We ran r2SCAN+rVV10 on RuBr4 [P2/m] and found that its per-atom electron population of the occupied Ru(4d) states is 6.6, its centre of gravity of the occupied Ru 4d states with respect to the top of the valence band is -2.65 eV, its per-atom electron population of the occupied Br(4p) states is 5.2 and its centre of gravity of the occupied Br 4p states with respect to the top of the valence band is -2.28 eV.
When Dy2Pd2In [P4/mbm, no. 127] is calculated with r2SCAN, the per-atom electron population of the occupied Dy(5d) states is 2.0, the band center ε_5d − EF of occupied Dy states is -2.48 eV, the per-atom electron population of the occupied Pd(4d) states is 9.3, the band center ε_4d − EF of occupied Pd states is -3.45 eV, the per-atom electron population of the occupied In(5s) states is 1.2 and the band center ε_5s − EF of occupied In states is -5.68 eV.
When Na5Mo2F13 [C2/m, no. 12] is calculated with r2SCAN+U, the per-atom electron population of the occupied Mo(4d) states is 3.4, the centre of gravity of the occupied Mo 4d states with respect to the top of the valence band is -3.63 eV, the per-atom electron population of the occupied F(2p) states is 5.6 and the centre of gravity of the occupied F 2p states with respect to the top of the valence band is -3.81 eV.
We ran r2SCAN on BaCuO2 (barium cuprate) [Cmcm, no. 63] and found that its per-atom electron population of the occupied Ba(5p) states is 5.9, its centre of gravity of the occupied Ba 5p states with respect to the top of the valence band is -11.85 eV, its per-atom electron population of the occupied Cu(3d) states is 9.3, its centre of gravity of the occupied Cu 3d states with respect to the top of the valence band is -3.07 eV, its per-atom electron population of the occupied O(2p) states is 5.2 and its centre of gravity of the occupied O 2p states with respect to the top of the valence band is -2.84 eV.
When Y5In2Ga2 [Cmce, no. 64] is calculated with r2SCAN, the per-atom electron population of the occupied Y(4d) states is 1.9, the band center ε_4d − EF of occupied Y states is -1.65 eV, the per-atom electron population of the occupied In(5s) states is 1.2, the band center ε_5s − EF of occupied In states is -5.58 eV, the per-atom electron population of the occupied In(5p) states is 2.4 and the band center ε_5p − EF of occupied In states is -1.54 eV.
We ran r2SCAN on Ni5CuB2 [Immm] and found that its per-atom electron population of the occupied Ni(3d) states is 8.8, its band center ε_3d − EF of occupied Ni states is -2.28 eV, its per-atom electron population of the occupied Cu(3d) states is 9.8, its band center ε_3d − EF of occupied Cu states is -2.70 eV, its per-atom electron population of the occupied B(2p) states is 2.7 and its band center ε_2p − EF of occupied B states is -4.76 eV.
We ran r2SCAN on MnFe2Pt [I4/mmm, no. 139] and found that its per-atom electron population of the occupied Mn(3d) states is 5.5, its band center ε_3d − EF of occupied Mn states is -3.64 eV, its per-atom electron population of the occupied Fe(3d) states is 6.6, its band center ε_3d − EF of occupied Fe states is -3.13 eV, its per-atom electron population of the occupied Pt(5d) states is 9.0 and its band center ε_5d − EF of occupied Pt states is -4.32 eV.
When ScHf2Fe [Cmcm] is calculated with r2SCAN, the per-atom electron population of the occupied Sc(3d) states is 1.8, the band center ε_3d − EF of occupied Sc states is -1.36 eV, the per-atom electron population of the occupied Hf(5d) states is 3.1, the band center ε_5d − EF of occupied Hf states is -1.71 eV, the per-atom electron population of the occupied Fe(3d) states is 6.9 and the band center ε_3d − EF of occupied Fe states is -1.99 eV.
When C8H15Cl3HgN2 [Cc, no. 9] is calculated with r2SCAN+rVV10, the per-atom electron population of the occupied N(2p) states is 3.0, the centre of gravity of the occupied N 2p states with respect to the top of the valence band is -5.70 eV, the per-atom electron population of the occupied H(1s) states is 0.7, the centre of gravity of the occupied H 1s states with respect to the top of the valence band is -4.82 eV, the per-atom electron population of the occupied Hg(5d) states is 10 and the centre of gravity of the occupied Hg 5d states with respect to the top of the valence band is -5.04 eV.
We ran r2SCAN on Li6Eu5Sn9 [Cmcm] and found that its per-atom electron population of the occupied Sn(5p) states is 3.0 and its band center ε_5p − EF of occupied Sn states is -2.17 eV.
When MgTaNi14 [P4/mmm, no. 123] is calculated with r2SCAN, the per-atom electron population of the occupied Ta(5d) states is 4.2, the band center ε_5d − EF of occupied Ta states is -3.50 eV, the per-atom electron population of the occupied Ni(3d) states is 8.8 and the band center ε_3d − EF of occupied Ni states is -2.20 eV.
We ran r2SCAN+rVV10 on Bi3Te4 [Cmmm, no. 65] and found that its per-atom electron population of the occupied Bi(6s) states is 2.0, its band center ε_6s − EF of occupied Bi states is -11.42 eV, its per-atom electron population of the occupied Bi(6p) states is 2.7, its per-atom electron population of the occupied Te(5s) states is 1.9, its band center ε_5s − EF of occupied Te states is -11.40 eV and its per-atom electron population of the occupied Te(5p) states is 4.3.